With transition-state theory on PBEsol with r²SCAN+rVV10's prefactor, we obtain for an isolated Ta adatom on strained Cu(110) (in-plane ε_xx = ε_yy = −3%) (remark: not checked against measurements; the adatom is metastable, as it's lower once it enters or rearranges the surface; the adatom is partly embedded, or the surface buckles under it; the prefactor is assumed, and may be tenfold off) a rate per path of hopping in the easiest direction (25 °C) of 7.8e+06 s⁻¹, a rate per path of hopping in the easiest direction (100 °C) of 1.2e+08 s⁻¹, a rate per path of hopping in the easiest direction (250 °C) of 2.5e+09 s⁻¹ and a rate per path of hopping in the easiest direction (400 °C) of 1.4e+10 s⁻¹.
With DFT (r2SCAN), we obtain for a complex of Cd incorporated on the Ga sublattice and a P monovacancy (Cd_{Ga}–V_{P}) in zinc-blende gallium phosphide in F-43m, no. 216 (in the q = 0 charge state) a Bader charge of Ga (mean over 2 atoms 2.6 Å from the defect's centre) of 0.61 e, a Bader charge of Ga (one atom 2.8 Å from the defect's centre) of 0.66 e, a Bader charge of P (mean over 3 atoms 3.2 Å from the defect's centre) of -0.78 e, a Bader charge of P (mean over 6 atoms 3.9 Å from the defect's centre) of -0.78 e, a Bader charge of Ga (mean over 2 atoms 4.2 Å from the defect's centre) of 0.79 e and a Bader charge of P (mean over 2 atoms 4.4 Å from the defect's centre) of -0.79 e.